Task: estimate the DFT-HSE06 result for a P interstitial defect in zinc-blende boron nitride.
Answer: closest phosphorus–nitrogen distance, charge state -1 1.52 Å

Q: What does DFT-HSE06 give for a P-for-In substitution in ordered In0.125Al0.875N (Cm) (ordered alloy)?
A: The closest phosphorus–nitrogen distance, charge state +2 is 1.68 Å, the off-center distance of the P dopant, charge state +2 is 0.03 Å, the closest phosphorus–nitrogen distance, charge state 0 is 1.76 Å and the off-center distance of the P dopant, charge state 0 is 0.13 Å.

Task: estimate the DD-RSH-CAM result for P on N's site in β-Si3N4 (P63/m) (on the 6h site with 3 Si neighbours at a mean 1.74 Å) (remark: this charge state isn't settled).
Answer: closest phosphorus–nitrogen distance, charge state +4 1.91 Å, off-center distance of the P dopant, charge state +4 1.61 Å, closest phosphorus–nitrogen distance, charge state +3 1.93 Å, off-center distance of the P dopant, charge state +3 1.41 Å, closest phosphorus–silicon distance, charge state +2 2.22 Å and off-center distance of the P dopant, charge state +2 1.10 Å

Q: What does DFT-HSE06 give for P on Al's site in YAl3N4 (Cm) (an ordered alloy, on the 2a site with 4 N neighbours at a mean 1.96 Å) (remark: this charge state isn't settled)?
A: The closest phosphorus–nitrogen distance, charge state +2 is 1.68 Å, the off-center distance of the P dopant, charge state +2 is 0.16 Å, the closest phosphorus–nitrogen distance, charge state 0 is 1.72 Å, the off-center distance of the P dopant, charge state 0 is 0.34 Å, the closest phosphorus–nitrogen distance, charge state -2 is 1.86 Å and the off-center distance of the P dopant, charge state -2 is 0.51 Å.